1. CNCl (chlorocyanogen) (space group Pmmn, No. 59): optB86b-vdW density 1.74 g/cm^3, energy above the convex hull of competing phases 451 meV/atom